Calculated properties

Within binary-encounter-Bethe (BEB) theory on G0W0 levels//ωB97X-D3(BJ), gaseous RhOF2 (name: difluorooxorhodium) (remark: not checked against measurements) is found to have a peak electron-impact TICS of 8.71 Å² and an electron energy at the peak of the ionisation cross section of 105 eV. The recoil ejection of H from the surface of Si(110) with an on-top H monolayer (one per top Si) plus an additional 1.6 HF per nm² (outward normal impulse on the hydrogen atom, bound to 1 surface silicon atom and recessed 0.71 Å from the highest atom, 1.25 nm² simulation cell at 0 K) was studied in r²SCAN molecular dynamics (remark: this method missed its lab check on differences between elements' cohesive energies; from the kinematics of one elastic head-on hit from behind, so not a sputtering threshold), where its kinematic minimum of the He ion energy for producing the threshold recoil equals 6.72 eV, its kinematic minimum of the Ne ion energy for producing the threshold recoil equals 23.8 eV, its kinematic minimum of the Ar ion energy for producing the threshold recoil equals 45.0 eV, its kinematic minimum of the Kr ion energy for producing the threshold recoil equals 91.9 eV, its kinematic minimum of the Xe ion energy for producing the threshold recoil equals 143 eV and its knock-on threshold (incident electron energy) equals 1.98 keV. Within HSE06 ΔSCF on r²SCAN geometries, a Zn atom (with a share of the trapped electrons; neighbours O at 1.96, 1.98 and 2.07 Å; nearest metal In at 2.62 Å; 3.88 Å from the defect) at interstitial H (charge -1; as a hydroxyl; nearest metals Zn at 2.5 Å, In at 2.6 Å, In at 2.6 Å, Zn at 2.7 Å and In at 2.9 Å) in amorphous In-Zn-O with In:Zn = 2:1 (remark: not checked against measurements; a learned potential made the glass; it may ionize in a larger cell; metals trap two of the electrons, and in HSE06 such forms are almost never as stable as charge +1; includes a lasting rearrangement of the glass; without the cell's charged background, about 0.2 eV higher per unit of positive charge) is found to have a Zn 2p core-level shift (CLS) from the mean Zn binding energy in the pristine film of -0.24 eV. An O atom (bonded to 2 Ga at 1.89 to 1.96 Å, 1 In at 2.14 Å and 1 Zn at 2.22 Å; 3.6 Å from the defect's centre; 2.6 Å into the amorphous InGa3Zn2O8 from the interface) at an O vacancy with 2 N in place of 2 O beside it (charge +6; 0.5 Å into the amorphous InGa3Zn2O8 from the interface) in a stack of a-HfO2/a-InGa3Zn2O8 stack was studied in PBEsol ΔSCF on HSE06 geometries (remark: atoms' shifts narrowly missed their lab check; one small model of the interface; includes a wider rearrangement of the stack; an unsure alignment; atoms move off their sites; the defect has rebonded away from its first site), where its O 1s core-level shift relative to the same atom in the defect-free structure equals 1.62 eV, its ΔEB^initial(O 1s) vs. the same atom without the defect equals 1.80 eV and its final-state component of the O 1s CLS vs. the same atom in the defect-free cell equals -0.18 eV. Within DFT-HSE06, v(O) in MgO (total magnetic moment 0 μB for q = +2 and 1 μB for q = +1) is found to have a double donor level (2+/+) above Ev of 2.56 eV and a double donor level (2+/+) below Ec of 3.98 eV. Bi(S) in ordered GeSe0.75S0.25 in P-1, no. 2 (atomically ordered alloy) was studied in DFT-HSE06 (remark: may be too deep; spin-orbit coupling matters here, and is left out; a less sure level; not checked against measurements), where its donor level (+/0) above Ev equals 0.21 eV and its donor level (+/0) below Ec equals 1.26 eV. Within transition-state theory on HSE06-D3(BJ)//r²SCAN+rVV10, the ligand transfer F* + TiBr4 → Br* + TiFBr3, which hands Br to a top La atom (originally bonded to 9 F) on LaF3(0001) (A = 1.33 nm² per surface cell) (remark: r2SCAN+rVV10 missed its lab check on barriers; a higher saddle may lie on the way; other bonds change too; the products lie above the transition state; the saddle may be that of another motion) is found to have a log10 k (k in s⁻¹) at 150 °C, starting from the adsorbed state of 8.8, a log10 k (k in s⁻¹) at 250 °C, starting from the adsorbed state of 9.5 and a log10 k (k in s⁻¹) at 350 °C, starting from the adsorbed state of 10.0. The Cd(Ga)–In(Ga) complex in GaN (charge 0, spin 1/2, about Cs symmetry, nucleus: Ga with 4 N at 1.93 to 1.95 Å, 1.94 Å from the atom with the most spin) was studied in r²SCAN on HSE06 geometries (remark: the isotropic part lacks core polarization; in a test radical the isotropic part was over 25% off the all-electron value), where its isotropic hf interaction constant a of ⁶⁹Ga equals -61.7 MHz and its ⁶⁹Ga anisotropic hyperfine parameter b (A∥ = a + 2b) equals -1.28 MHz.